DFT results

Within r2SCAN + transition-state theory with a kT/h prefactor, an O vacancy near the interface of amorphous Al2O3 on amorphous InGa3Zn2O8 (2.6 Å into the amorphous InGa3Zn2O8 from interface 1, total charge 0, reaction: the O vacancy + H2 → 2 H on its cations) (remark: one path at one site in one model; not checked against measurements) is found to have a log10 of the zero-point-corrected forward rate per second (at 125 °C) of 0.9, a log10 of the zero-point-corrected forward rate per second (at 400 °C) of 6.1, a log10 of the zero-point-corrected reverse rate per second (at 125 °C) of -0.5 and a log10 of the zero-point-corrected reverse rate per second (at 400 °C) of 5.2.
regular In-O bonding site near the all-amorphous interface of Al<sub>2</sub>O<sub>3</sub> on InGaZn<sub>4</sub>O<sub>7</sub> (2.0 Å into the amorphous InGaZn4O7 from interface 2, total charge 0, reaction: In-O + H2O → In-OH + H-O) was studied in r2SCAN+rVV10 + transition-state theory with a kT/h prefactor (remark: one path at one site in one model; more than one step, with one saddle converged; not checked against measurements), where its log10 of the zero-point-corrected forward rate per second (at 125 °C) equals 4.3, its log10 of the zero-point-corrected forward rate per second (at 400 °C) equals 8.0, its log10 of the zero-point-corrected reverse rate per second (at 125 °C) equals 7.0 and its log10 of the zero-point-corrected reverse rate per second (at 400 °C) equals 9.6.
a trivalent silicon defect bonded to three Si atoms near the interface of HfO<sub>2</sub>/SiO<sub>2</sub> on Si(001) (0.6 Å into the Si from interface 4, the lower (001) face of Si against SiO2, total charge 0, reaction: Si• + H2 → Si-H + H) was studied in RPBE + transition-state theory with a kT/h prefactor (remark: one path at one site in one model; the released atom ends up bonded, not free; an end point may not be fully relaxed; more than one step, with one saddle converged; the same calculation in HSE06 missed its lab check), where its log10 of the zero-point-corrected forward rate per second (at 125 °C) equals 1.3 and its log10 of the zero-point-corrected forward rate per second (at 400 °C) equals 6.3.
an N DB with three Ga back bonds near the SiO<sub>2</sub>/GaN interfaces on the polar faces (0.8 Å into the GaN from interface 2, the N face, (000-1), of GaN against SiO2, total charge 0, reaction: N• + H2 → N-H + H) was studied in HSE06 + transition-state theory with a kT/h prefactor (remark: one path at one site in one model; a higher saddle may be missing; not checked against measurements), where its log10 of the zero-point-corrected forward rate per second (at 125 °C) equals 3.9, its log10 of the zero-point-corrected forward rate per second (at 400 °C) equals 7.8, its log10 of the zero-point-corrected reverse rate per second (at 125 °C) equals -1.7 and its log10 of the zero-point-corrected reverse rate per second (at 400 °C) equals 4.5.
a C dangling bond with three Si back bonds near the interface of SiO<sub>2</sub> on 4H-SiC{0001} polar faces (0.8 Å into the 4H-SiC from interface 2, the C face, (000-1), of 4H-SiC against SiO2, total charge +1, reaction: C-H + H on an anion → bare C + H2) was studied in HISS + transition-state theory with a kT/h prefactor (remark: one path at one site in one model; the same calculation in HSE06 missed its lab check), where its log10 of the zero-point-corrected forward rate per second (at 125 °C) equals -36.8, its log10 of the zero-point-corrected forward rate per second (at 400 °C) equals -16.3, its log10 of the zero-point-corrected reverse rate per second (at 125 °C) equals 7.2 and its log10 of the zero-point-corrected reverse rate per second (at 400 °C) equals 9.8.
an O vacancy near the interface of amorphous HfO2 on amorphous In2O3 (6.5 Å into the amorphous In2O3 from interface 1, total charge +1, reaction: H in the O vacancy → the vacancy + H on a nearby anion) was studied in HSE06 + transition-state theory with a kT/h prefactor (remark: one path at one site in one model; not checked against measurements), where its log10 of the zero-point-corrected forward rate per second (at 125 °C) equals -9.5, its log10 of the zero-point-corrected forward rate per second (at 400 °C) equals -0.1, its log10 of the zero-point-corrected reverse rate per second (at 125 °C) equals -3.0 and its log10 of the zero-point-corrected reverse rate per second (at 400 °C) equals 3.8.
an O vacancy near the interface of orthorhombic Hf0.5Zr0.5O2(100) on amorphous SiO2 (1.8 Å into the amorphous SiO2 from interface 1, total charge +1, reaction: Si-H-Si → Si-Si + H on a nearby anion) was studied in r2SCAN + transition-state theory with a kT/h prefactor (remark: one path at one site in one model; not checked against measurements), where its log10 of the zero-point-corrected forward rate per second (at 125 °C) equals -5.6, its log10 of the zero-point-corrected forward rate per second (at 400 °C) equals 2.2, its log10 of the zero-point-corrected reverse rate per second (at 125 °C) equals -27.3 and its log10 of the zero-point-corrected reverse rate per second (at 400 °C) equals -10.6.
a Si dangling bond (backed by three N) near the interface of Si3N4 on the polar faces of GaN (5.1 Å into the amorphous Si3N4 from interface 2, the N face, (000-1), of GaN against Si3N4, total charge 0, reaction: Si-H → bare Si + H on a nearby anion) was studied in HSE06 + transition-state theory with a kT/h prefactor (remark: one path at one site in one model; more than one step, with one saddle converged; not checked against measurements), where its log10 of the zero-point-corrected forward rate per second (at 125 °C) equals -12.2, its log10 of the zero-point-corrected forward rate per second (at 400 °C) equals -1.7, its log10 of the zero-point-corrected reverse rate per second (at 125 °C) equals 6.6 and its log10 of the zero-point-corrected reverse rate per second (at 400 °C) equals 9.4.
V_O near the a-SiO<sub>2</sub>/a-InGaZnO<sub>4</sub> interface (0.1 Å into the amorphous SiO2 from interface 2, total charge 0, reaction: the O vacancy + H2 → 2 H on its cations) was studied in r2SCAN+rVV10 + transition-state theory with a kT/h prefactor (remark: one path at one site in one model; not checked against measurements), where its log10 of the zero-point-corrected forward rate per second (at 125 °C) equals -3.9, its log10 of the zero-point-corrected forward rate per second (at 400 °C) equals 3.2, its log10 of the zero-point-corrected reverse rate per second (at 125 °C) equals -15.2 and its log10 of the zero-point-corrected reverse rate per second (at 400 °C) equals -3.5.
Within HISS + transition-state theory with a kT/h prefactor, a threefold-coordinated Si atom with one dangling bond and three Si neighbours, near the interface between Si<sub>2</sub>N<sub>2</sub>O and Si(001) (1.0 Å into the Si from interface 2, total charge 0, reaction: Si-H + H′2 → Si-H′ + HH′) (remark: one path at one site in one model; the same calculation in HSE06 missed its lab check) is found to have a log10 of the zero-point-corrected forward rate per second (at 125 °C) of -12.8, a log10 of the zero-point-corrected forward rate per second (at 400 °C) of -2.1, a log10 of the zero-point-corrected reverse rate per second (at 125 °C) of -12.8 and a log10 of the zero-point-corrected reverse rate per second (at 400 °C) of -2.1.
Within HISS + transition-state theory with a kT/h prefactor, a Si dangling bond (backed by three Si) near the interface of SiO2 on Si0.75Ge0.25(001) strained to Si (0.8 Å into the Si0.75Ge0.25 from interface 2, total charge 0, reaction: Si• + HCl → Si-Cl + H) (remark: one path at one site in one model; the released atom ends up bonded, not free; not checked against measurements) is found to have a log10 of the zero-point-corrected forward rate per second (at 125 °C) of 7.5, a log10 of the zero-point-corrected forward rate per second (at 400 °C) of 9.9, a log10 of the zero-point-corrected reverse rate per second (at 125 °C) of -3.9 and a log10 of the zero-point-corrected reverse rate per second (at 400 °C) of 3.2.
Within HSE06 + transition-state theory with a kT/h prefactor, the oxygen vacancy near the interface between Al<sub>2</sub>O<sub>3</sub> and Ga-terminated GaAs(001) (2.5 Å into the amorphous Al2O3 from interface 1, the upper cation-terminated (001) face of GaAs against Al2O3, total charge +1, reaction: H in the O vacancy → the vacancy + H on a nearby anion) (remark: one path at one site in one model; not checked against measurements) is found to have a log10 of the zero-point-corrected forward rate per second (at 125 °C) of -10.5 and a log10 of the zero-point-corrected forward rate per second (at 400 °C) of -0.7.
Within HISS + transition-state theory with a kT/h prefactor, a regular Si-O bond near the interface of SiO2 on Si(001) (0.7 Å into the amorphous SiO2 from interface 1, total charge 0, reaction: among the atoms of Si-O + H2O, a step that breaks O-H and forms Si-O and O-H) (remark: one path at one site in one model; a more direct path may be much lower; the reactants have a lower arrangement; not checked against measurements) is found to have a log10 of the zero-point-corrected forward rate per second (at 125 °C) of -0.8 and a log10 of the zero-point-corrected forward rate per second (at 400 °C) of 5.1.
a dangling bond on an As atom back-bonded to one As, one Ga and one In, near the interface between Al<sub>2</sub>O<sub>3</sub> and In<sub>0.5</sub>Ga<sub>0.5</sub>As(001) terminated by As (1.4 Å into the In0.5Ga0.5As from interface 2, the lower As-terminated (001) face of In0.5Ga0.5As against Al2O3, total charge 0, reaction: among the atoms of As• + HCl, a step that breaks As-H and forms As-H) was studied in r2SCAN + transition-state theory with a kT/h prefactor (remark: one path at one site in one model; a more direct path may be much lower; not checked against measurements), where its log10 of the zero-point-corrected forward rate per second (at 125 °C) equals -5.6, its log10 of the zero-point-corrected forward rate per second (at 400 °C) equals 2.2, its log10 of the zero-point-corrected reverse rate per second (at 125 °C) equals -7.2 and its log10 of the zero-point-corrected reverse rate per second (at 400 °C) equals 1.2.
Within HISS + transition-state theory with a kT/h prefactor, regular network O atom close to the interface of amorphous HfO<sub>2</sub> on amorphous InGa<sub>3</sub>Zn<sub>2</sub>O<sub>8</sub> (0.7 Å into the amorphous InGa3Zn2O8 from interface 1, total charge +1, reaction: O-H → H on another O, sought towards the channel's middle) (remark: one path at one site in one model; not checked against measurements) is found to have a log10 of the zero-point-corrected forward rate per second (at 125 °C) of 2.7, a log10 of the zero-point-corrected forward rate per second (at 400 °C) of 7.1, a log10 of the zero-point-corrected reverse rate per second (at 125 °C) of 4.4 and a log10 of the zero-point-corrected reverse rate per second (at 400 °C) of 8.1.
V_O near the a-HfO<sub>2</sub>/a-InGaZnO<sub>4</sub> interface (1.5 Å into the amorphous HfO2 from interface 2, total charge +2, reaction: among the atoms of H in the O vacancy + H on a nearby anion, a step that breaks Hf-O, Hf-O, Hf-O and O-H and forms Hf-O, Hf-O and O-H) was studied in HSE06 + transition-state theory with a kT/h prefactor (remark: one path at one site in one model; a more direct path may be much lower; not checked against measurements), where its log10 of the zero-point-corrected forward rate per second (at 125 °C) equals -5.0, its log10 of the zero-point-corrected forward rate per second (at 400 °C) equals 2.5, its log10 of the zero-point-corrected reverse rate per second (at 125 °C) equals -4.7 and its log10 of the zero-point-corrected reverse rate per second (at 400 °C) equals 2.8.
Within HSE06 + transition-state theory with a kT/h prefactor, regular Si-O bonding site near the all-amorphous interface of ZrO<sub>2</sub> on SiO<sub>2</sub> (1.4 Å into the amorphous SiO2 from interface 1, total charge 0, reaction: Si-O + H2 → Si-H + H-O) (remark: one path at one site in one model; not checked against measurements) is found to have a log10 of the zero-point-corrected forward rate per second (at 125 °C) of -38.8 and a log10 of the zero-point-corrected forward rate per second (at 400 °C) of -17.4.
a Si dangling bond (backed by one Ge, one O and one Si) near the interface of SiO2 on Si0.5Ge0.5(001) strained to Si (0.7 Å into the Si0.5Ge0.5 from interface 2, total charge +1, reaction: among the atoms of Si-H + H in a bond of the channel, a step that breaks Si-H and Si-H and forms Si-Si and H-H) was studied in r2SCAN + transition-state theory with a kT/h prefactor (remark: one path at one site in one model; a more direct path may be much lower; the same calculation in HSE06 missed its lab check), where its log10 of the zero-point-corrected forward rate per second (at 125 °C) equals 3.1, its log10 of the zero-point-corrected forward rate per second (at 400 °C) equals 7.3, its log10 of the zero-point-corrected reverse rate per second (at 125 °C) equals 8.2 and its log10 of the zero-point-corrected reverse rate per second (at 400 °C) equals 10.3.
Within HISS + transition-state theory with a kT/h prefactor, an O vacancy near the interface of amorphous HfO2 on amorphous SiO2 (2.0 Å into the amorphous HfO2 from interface 1, total charge 0, reaction: among the atoms of the O vacancy + H2, a step that breaks Hf-H, Hf-O, Hf-H, Hf-O, Hf-O and Hf-H and forms Hf-O, Hf-H, Hf-O, Hf-O, Hf-O, Hf-O, Hf-H, Hf-H and O-Si) (remark: one path at one site in one model; a more direct path may be much lower; may include a change elsewhere in the stack; the start differs between HSE06 and r2SCAN; not checked against measurements) is found to have a log10 of the zero-point-corrected forward rate per second (at 125 °C) of 9.5 and a log10 of the zero-point-corrected forward rate per second (at 400 °C) of 11.1.
an N dangling bond (backed by two Si) near the interface of Si<sub>3</sub>N<sub>4</sub> on the polar faces of Al<sub>0.25</sub>Ga<sub>0.75</sub>N (2.4 Å into the amorphous Si3N4 from interface 2, the N face, (000-1), of Al0.25Ga0.75N against Si3N4, total charge 0, reaction: N• + H2 → N-H + H) was studied in r2SCAN+rVV10 + transition-state theory with a kT/h prefactor (remark: one path at one site in one model; an end point may not be fully relaxed; not checked against measurements), where its log10 of the zero-point-corrected forward rate per second (at 125 °C) equals 3.0 and its log10 of the zero-point-corrected forward rate per second (at 400 °C) equals 7.3.
an O vacancy near the interface in Hf<sub>0.5</sub>Zr<sub>0.5</sub>O<sub>2</sub>/SiO<sub>2</sub>/Si(001) (1.7 Å into the amorphous Hf0.5Zr0.5O2 from interface 2, the first interface of SiO2 with Hf0.5Zr0.5O2, total charge +1, reaction: H in the O vacancy → the vacancy + H on a nearby anion) was studied in r2SCAN + transition-state theory with a kT/h prefactor (remark: one path at one site in one model; not checked against measurements), where its log10 of the zero-point-corrected forward rate per second (at 125 °C) equals -12.2 and its log10 of the zero-point-corrected forward rate per second (at 400 °C) equals -1.7.
Within r2SCAN + transition-state theory with a kT/h prefactor, silicon dangling bond with two Si neighbors and one O neighbor, near the interface between Si(001) and HfO<sub>2</sub> (0.6 Å into the Si from interface 2, the lower (001) face of Si against HfO2, total charge 0, reaction: Si-H → bare Si + H in a nearby bond) (remark: one path at one site in one model; the same calculation in HSE06 missed its lab check) is found to have a log10 of the zero-point-corrected forward rate per second (at 125 °C) of -19.2, a log10 of the zero-point-corrected forward rate per second (at 400 °C) of -5.8, a log10 of the zero-point-corrected reverse rate per second (at 125 °C) of 7.5 and a log10 of the zero-point-corrected reverse rate per second (at 400 °C) of 9.9.
Within HISS + transition-state theory with a kT/h prefactor, an N dangling bond (backed by three Ga) near the interface of Al2O3 on GaN(0001) (1.1 Å into the GaN from interface 2, the N face, (000-1), of GaN against Al2O3, total charge 0, reaction: N-H + H′2 → N-H′ + HH′) (remark: one path at one site in one model; not checked against measurements) is found to have a log10 of the zero-point-corrected forward rate per second (at 125 °C) of -11.9, a log10 of the zero-point-corrected forward rate per second (at 400 °C) of -1.5, a log10 of the zero-point-corrected reverse rate per second (at 125 °C) of -11.9 and a log10 of the zero-point-corrected reverse rate per second (at 400 °C) of -1.5.
Within HISS + transition-state theory with a kT/h prefactor, an O vacancy near the interface of amorphous HfO2 on amorphous In3GaZn2O8 (6.3 Å into the amorphous In3GaZn2O8 from interface 2, total charge +1, reaction: H in the O vacancy → the vacancy + H on a nearby anion) (remark: one path at one site in one model; may include a change elsewhere in the stack; not checked against measurements) is found to have a log10 of the zero-point-corrected forward rate per second (at 125 °C) of -8.5 and a log10 of the zero-point-corrected forward rate per second (at 400 °C) of 0.5.